Calculated properties

Cr2EuAs2 (101) [I4/mmm] (terminated by As over Cr) was studied in r²SCAN, where its moment within spheres of topmost atoms (Cr) equals 3.29 μB and its moment within spheres of topmost atoms (Eu) equals 6.76 μB. Within r²SCAN+U, a (11-20) slab of RbNiCl3 (rubidium nickel chloride) [P63/mmc] (terminated by Cl over RbNiCl) is found to have a moment within spheres of topmost atoms (Ni) of 1.67 μB.